Simulation summary

r²SCAN on r²SCAN+rVV10 geometries run on 2H-MoS2 (P63/mmc) with As on 1.56% of the S sites (5.8×10²⁰ cm⁻³), bulk layered crystal, periodic array of neutral dopants, at the undoped r2SCAN+rVV10 lattice, no spin-orbit coupling (remark: not checked against measurements) finished: folding-corrected band slope dE/dk at the Fermi surface relative to the undoped band's = 0.95, unfolded spectral weight at the Fermi wave vector k_F = 88 %, As band character at E_F = 3.0 %, projected weight of the undoped band on the atom to be replaced, at the Fermi surface = 0.5 %
harmonic transition-state theory on rev-vdW-DF2 run on surface reaction HCOOH* → HCOO* + H* over Rh(211) in the presence of 1.7 adsorbed acac groups per nm², 1.78 nm² cell, acac: acetylacetonate (remark: this method missed its lab check on clean surfaces' barriers; any barrier to entering the layer is left out) finished: log10 of the reactive sticking coefficient at 300 °C, neglecting site blocking by the layer = 0.0
LAK on r²SCAN geometries run on amorphous gallium-zinc oxide (2:1 Ga:Zn), O atom (bonded to 2 Ga and 2 Zn; 3.46 Å from the defect) at an O vacancy (charge +2; the missing O was bonded to 2 Ga and 1 Zn; nearest metals Zn at 1.7 Å, Ga at 2.2 Å, Ga at 2.6 Å, Ga at 3.1 Å and Zn at 3.1 Å) (remark: such values missed their lab check; a learned potential made the glass; includes a lasting rearrangement of the glass) finished: electric quadrupole coupling constant C_Q of the O-17 nucleus = 1.97 MHz
r²SCAN+rVV10 run on bare Co(0001), surface Co atom (bonded to 9 Co, and to W of the adsorbate; 0.2 Å below the adsorbate-free surface's top heavy atom) beside intact adsorbed WF6, coverage 1.19 per nm² (remark: partly dissociated, with a bond stretched by over 18%) finished: min. Co-Co bond distance = 2.28 Å, maximum Co–Co bond length = 2.53 Å, Co–W bond length to the adsorbate = 2.34 Å